DFT results

- 3C-SiC (space group F-43m): GFN1-xTB (tight binding) relative energy E_rel (reference: P63mc structure) -14.23 meV/atom